Calculated properties

optB88-vdW predicts that HfZr2VTe8 (hafnium zirconium vanadium telluride) in #10 has a density of states within about 0.4 eV of the Fermi level of 0.467 states/eV per atom, a spin polarisation near the Fermi level of 42.04 % and a largest spin moment on one atom of 1.570 μB.